Computed values

[DFT (r2SCAN)] Rb₃KHg₂F₉ [#164]: formation energy = -2.27 eV per atom